Simulation summary

gas-phase dissociation Ru(C6H6)(C4H6) → Ru(C6H6) + 1,3-C4H6, ligand: butadiene / PBE0-D3(BJ)//ωB97X-D3(BJ) (remark: not checked against measurements) / BDE(0 K) 3.48 eV
gas-phase ion-pair formation e⁻ + Mo(iPr)Cl5 → MoCl5⁻ + iPr⁺ + e⁻ / r2SCAN-D4//ωB97X-D3(BJ) (remark: not checked against measurements) / 0 K thermochemical threshold energy 3.99 eV
unpassivated, adsorbate-free Si(001) surface, 2×1, reaction BH3(g) → BH2* + H* (dissociative adsorption; BH2 goes to the Sn atom and H to the Si atom) at the two atoms of one dimer (bare Si and bare Sn), lateral cell area of 2.36 nm² / r2SCAN+rVV10 / TS distance between the B and Sn atoms that become bonded 2.26 angstrom / TS distance between the H and Si atoms that become bonded 1.52 angstrom / d(B–H) at the TS (bond cleaved) 1.93 angstrom / lower bound on the size of the imaginary frequency along the reaction coordinate at the TS 457 1/cm
Te–Xe pair (neutral atoms, isolated), lowest-energy spin-unrestricted solution found / scalar-relativistic r2SCAN / number of unpaired electrons (nα − nβ) at r = 0.35 Å 0.00 / number of unpaired electrons (nα − nβ) at r = 0.45 Å 0.00 / number of unpaired electrons (nα − nβ) at r = 0.5 Å 0.00 / number of unpaired electrons (nα − nβ) at r = 0.7 Å 2 / number of unpaired electrons (nα − nβ) at r = 0.8 Å 4 / number of unpaired electrons (nα − nβ) at r = 1 Å 0.00
MgO (Fm-3m), P on O's site, charge 0, spin 1/2, about D3d symmetry, nucleus: O with 6 Mg at 2.06 to 2.15 Å, 3.08 Å from the atom with the most spin, mean of 6 alike / r2SCAN on HSE06 geometries (remark: in a test radical the isotropic part was over 25% off the all-electron value) / isotropic hyperfine parameter a for ¹⁷O 2.70 MHz / electron–nuclear dipolar coupling constant T for ¹⁷O (A∥ = A_iso + 2T) -0.08 MHz
gaseous acetaldehyde (MeCHO), O atom (bonded to C), isolated-molecule calculation / r2SCAN on r2SCAN+rVV10 geometries / ground-state q_Bader(O) -1.14 e / final-state Bader charge of O, including the core-hole charge -0.62 e
COOH* → CO* + OH* on Si-terminated IrSi(011) (b < a < c) / harmonic transition-state theory on optB88-vdW//rev-vdW-DF2 (remark: the same calculation in rev-vdW-DF2 missed its lab check on barriers; the saddle is mainly another motion than the bond's breaking) / log₁₀ of the forward rate constant kf (s⁻¹) at 200 °C 3.7 / log₁₀ of the forward rate constant kf (s⁻¹) at 300 °C 5.5 / log₁₀ of the forward rate constant kf (s⁻¹) at 400 °C 6.7 / log10 of the backward rate constant in site⁻¹ s⁻¹ at 300 °C and unit coverages -3.9
Cl_O in amorphous In-Ga oxide (In:Ga = 1:2), O site, originally CN = 3 with r(O–Ga) = 1.86, 1.87, 2.06 Å / HSE06 (relaxed in HSE06) (remark: a learned potential made the glass; not checked against measurements; one site in one model; includes a lasting rearrangement of the glass) / Ec − ε(-1/+1) -0.78 eV
hydroxylated monoclinic HfO2(-111), with 2.3 terminal OH and 2.3 bridging OH per nm², surface Hf atom (bonded to 7 O and H; 2.0 Å below the adsorbate-free surface's top heavy atom) beside intact adsorbed trisilylamine, coverage 0.76 per nm² / r2SCAN ΔSCF on r2SCAN+rVV10 geometries (remark: its lab check passed, but had no case like this; less sure for a transition metal in a compound) / EB(Hf 4f7/2) − EB(substrate Hf 4f7/2) 0.20 eV / Hf 4f7/2 XPS shift due to initial-state effects, measured from the substrate's own peak 0.22 eV / ΔBE_final(Hf 4f7/2) vs. substrate peak -0.02 eV
one Ir atom on free-standing monolayer h-BN with a single B vacancy whose 3 rim atoms are replaced by O, at the transition state for passing through / r2SCAN+rVV10 / out-of-plane distance from the centre plane of the sheet 2.12 angstrom / QB(Ir) -0.02 e / Hirshfeld spin population of Ir, N↑ − N↓ 0.94 μB / N↑ − N↓ 1 μB / d_min(Ir–O) 1.90 angstrom / d_min(Ir–B) 1.99 angstrom
Mn at the Σ3 (112) coherent twin (symmetric tilt about [1-10]) in bcc Mo, substitutional solute on the Mo site, 2.74 atoms nm⁻² / PBEsol + Landauer transport (remark: the same calculation in r2SCAN missed its lab check on pure metals' clean boundaries; the functionals differ widely on the added resistance; what a magnetic solute adds depends strongly on the functional; the functionals differ on the solute's moment; may not be converged) / spin-up specific resistance 1.52 fΩ m² / RA_↓ 1.34 fΩ m²
first transition state in the aqueous cleavage of the Si-H bond of Si(GeH3)2F-H (a cluster model of SiGe) by OH⁻, 3 further explicit waters, etchant at 1 mol/L, associative path; at this point: Si-O forms and 2 H transfers / ωB97M-V/SMD//B3LYP-D4 / Wiberg bond order between the central Si and the leaving H 0.92 / IAO atomic charge at the Si centre 0.80 e / charge of the departing H atom in the intrinsic atomic orbital basis -0.15 e / forming-bond Si–O Wiberg index 0.14
gas-phase dissociative ionization e⁻ + SiH2(nPr) → SiH(nPr)⁺ + H + 2 e⁻ / ωB97M-V//ωB97X-D3(BJ) (remark: not checked against measurements) / 0 K thermochemical threshold energy 10.60 eV
surface reaction CH3Cl_ads → CH3_ads + Cl_ads on single-crystal Ir(111) / r2SCAN+rVV10//rev-vdW-DF2 (remark: the same calculation in rev-vdW-DF2 missed its lab check; a stray imaginary mode, so a lower structure may lie near; the program warned about an electronic state) / forward activation barrier from the adsorbed reactant 1.07 eV / energy of the activated complex relative to the reactant in the gas phase 0.32 eV
TiAlN2 (#141), Ti-site Co, alloy with ordered site occupancies / optB86b-vdW on r2SCAN geometries (remark: not checked against measurements) / Co impurity formation energy, referenced to bulk Co and bulk Ti 3.77 eV
ordered Hf0.5Zr0.5O2 (#7), defect pair of Hf-site Al and O-site N, ordered phase of the alloy, minimum-energy defect configuration at each q / DD-r2SCAN (remark: the supercell may bias an open shell's anisotropy; not checked against measurements) / biaxial strain coefficient of the formation energy ((001) plane, tensile strain positive) in charge state +3, Fermi energy at the valence-band maximum -76 meV/% / strain derivative of the defect formation energy under uniaxial tension along [100], charge state +3, Fermi level at the VBM -67 meV/%
a-GaZnO (Ga:Zn = 1:1), Zn atom (with a share of the trapped electrons; neighbours O at 1.94, 2.08 and 2.14 Å; nearest metal Zn at 2.49 Å; 3.65 Å from the defect) at interstitial H (charge -1; as a hydroxyl; nearest metals Zn at 2.5 Å, Ga at 2.6 Å, Zn at 2.6 Å, Zn at 2.6 Å and Zn at 2.6 Å) / r²SCAN (remark: not checked against measurements; a learned potential made the glass; it may ionize in a larger cell; metals trap two of the electrons, and in HSE06 such forms are almost never as stable as charge +1; includes a lasting rearrangement of the glass; without the cell's charged background, about 0.2 eV higher per unit of positive charge; with the core hole its sign may differ) / Zn 1s XPS binding energy shift (initial-state approximation) referenced to the mean of all Zn sites in the defect-free film 0.07 eV / change in the atom's initial-state Zn 1s binding energy on introducing the defect -0.63 eV
electron-induced heterolytic cleavage of gas-phase ZrBr into the Zr cation and the Br anion / CCSD(T)//ωB97X-D3(BJ) (remark: not checked against measurements; a ground state's spin is unsure; an atom's spin-orbit lowering may be too small) / 0 K thermochemical threshold energy 7.19 eV
breakup of the free negative ion OsOCl4⁻ into OsCl4⁻ and O fragments / ωB97M-V//ωB97X-D3(BJ) (remark: not checked against measurements; far from the other functionals) / dissociation energy at 0 K 4.24 eV
bare C54-TiSi2(001), reaction Ru(acac)2(CO)2 → Ru(acac)2(CO)* + CO* (with further changes of bonds; Ru(acac)2(CO)2 = bis(acetylacetonato)dicarbonylruthenium), 1.57 nm² cell, gas at 10 Pa / transition-state theory on rev-vdW-DF2//r2SCAN+rVV10 (remark: this method missed its lab check on sticking probabilities; a lower path may exist; a lower, reacted state exists; includes a rearrangement of the surface; other bonds change too; the adsorbed molecule has a nearly broken bond; the product can fall back, so it assumes a further step that takes 1 s; the slab has a lower form; with estimated vibrations) / log10 of the net turnover frequency in s⁻¹ at 150 °C, neglecting competing reactions -14.2 / log10 of the net turnover frequency in s⁻¹ at 250 °C, neglecting competing reactions -11.3 / log10 of the net turnover frequency in s⁻¹ at 350 °C, neglecting competing reactions -9.4 / log10 of the net turnover frequency in s⁻¹ at 450 °C, neglecting competing reactions -8.0
RuSi (Pm-3m), Ge on Si's site / RPBE (remark: not checked against measurements) / defect formation energy relative to the lowest-energy Ge site at the Ru-rich limit where a native defect becomes spontaneous 0.00 eV / defect formation energy relative to the lowest-energy Ge site at the Si-rich limit where a native defect becomes spontaneous 0.00 eV / formation energy above that of the most favorable Ge site, for chemical potentials at the middle of their allowed range 0.00 eV
CoZn13 (#12), r2SCAN-relaxed structure, c < b < a / HSE / Fermi velocity averaged over the Fermi surface 11.2 ×10⁵ m/s
the gas-phase dissociation SiH2FBr → SiH2Br + F / ωB97M-V//ωB97X-D3(BJ) (remark: not checked against measurements) / BDE(0 K) 6.53 eV
wurtzite GaN with Gd on 33.3% of the cation sites, stress-free, one quasi-random Ga32Gd16N48 cell / r²SCAN (remark: not checked against measurements) / electromechanical coupling coefficient k_t² 7.2 %